Simulation summary

PET-MAD gives YRhB<sub>4</sub> (Cmmm) (temperature: 1200) a mean CLTE, 300 K to 1200 K (MD, universal potential) of 9.4 ppm/K and a thermal expansion anisotropy (max − min over the cell axes) from 300 K to 1200 K in MD with a universal interatomic potential of 3.9 ppm/K.
PET-MAD predicts that Ca<sub>4</sub>Pd<sub>7</sub>Ge<sub>6</sub> (Im-3m) (temperature: 1200) has a mean CLTE, 300 K to 1200 K (MD, universal potential) of 25.9 ppm/K and a thermal expansion anisotropy (max − min over the cell axes) from 300 K to 1200 K in MD with a universal interatomic potential of 0.0 ppm/K.
PET-MAD gives La<sub>3</sub>Se<sub>4</sub> (I-43d) (temperature: 1200) a mean CLTE, 300 K to 1200 K (MD, universal potential) of 16.9 ppm/K and a thermal expansion anisotropy (max − min over the cell axes) from 300 K to 1200 K in MD with a universal interatomic potential of 0.0 ppm/K.